Calculated properties

compound, space group, system, method, remark, result
GaAlPAs, R3m, -, GFN1-xTB (tight binding), -, volume 22 Å³ per atom
K2NiF4-type Ba2RuO4, I4/mmm, -, HSE, -, density of states within about 0.2 eV of the Fermi level 0.428 states/eV per atom
Mg₂HfGeSe₆, R3, -, r²SCAN, -, lowest optical phonon at the zone centre (negative if imaginary) 56.08 cm⁻¹
Pb3ZnS3Te, Pm, -, HSE, -, volume 33 Å³ per atom
PrMnSi, P4/nmm, -, SevenNet-0 (machine-learned potential), doubtful: it relaxed to a cell whose proportions differ from the given one's by over 8%, formation energy -0.5 eV per atom
ZrAgAl, P-6m2, +1.5% uniaxial strain along [0001], r²SCAN, -, "density of states within about 0.2 eV of the Fermi level 0.558 states/eV per atom; mean Fermi velocity 4.273 10⁵ m/s; energy relative to the unstrained cell 1.165 meV/atom; uniaxial stress, positive in tension 1.542 GPa"
ZrAgGa₂, P4/mmm, under biaxial strain of +3% in the (001) plane, SOGGA, -, lowest optical phonon at the zone centre (negative if imaginary) 98.75 cm⁻¹
CsRbTe, P4₂/mmc, -, r²SCAN, -, hole mass (harmonic mean over directions) 2.000 m_e; energy relative to the P4/nmm structure 9.45 meV/atom